Calculated properties

Task: estimate the PET-OMat-S (machine-learned potential) result for hexagonal MgTe in P63mc (+2% uniaxial strain along [11-20]).
Answer: energy relative to the unstrained cell 1.225 meV/atom and uniaxial stress, positive in tension 0.601 GPa

Task: estimate the PBE+D3(BJ) result for CdI2-type MgI2 in P-3m1 (+1.12% shear strain between [1-100] and [11-20]).
Answer: energy relative to the unstrained cell 0.233 meV/atom and shear stress 0.200 GPa

Task: estimate the DFT-PBEsol result for vacancy-ordered double perovskite K2PtBr6 in Fm-3m (+1.5% biaxial strain in the (001) plane).
Answer: energy relative to the unstrained cell 1.034 meV/atom and mean in-plane stress, positive in tension 0.331 GPa

Task: estimate the DFT-PBEsol result for a freestanding sheet of WS2 (+3% biaxial strain in its plane).
Answer: energy relative to the unstrained cell 27.62 meV/atom and mean in-plane stress, positive in tension 4.972 N/m

Task: estimate the DFT-PBE result for Lu2ScIn9 in P-3m1 (-2.4% biaxial strain in the (11-20) plane, other dimensions held) (remark: doubtful).
Answer: energy relative to the unstrained cell 12.43 meV/atom

Q: What does DFT-PBEsol give for tetragonal ordered PbHf0.5Zr0.5O3 in I4mm (+2% biaxial strain in the (110) plane, other dimensions held)?
A: The energy relative to the unstrained cell is 10.26 meV/atom and the mean in-plane stress, positive in tension is 5.779 GPa.

Task: estimate the DFT-PBEsol result for monoclinic GeSi2N4 in P21/m (+3% biaxial strain in the (001) plane, other dimensions held) (remark: doubtful).
Answer: energy relative to the unstrained cell 30.36 meV/atom

Q: What does DFT-PBE give for monoclinic Bi4O4SeTe in C2/m (+1.5% uniaxial strain along [001])?
A: The energy relative to the unstrained cell is 1.299 meV/atom and the uniaxial stress, positive in tension is 1.501 GPa.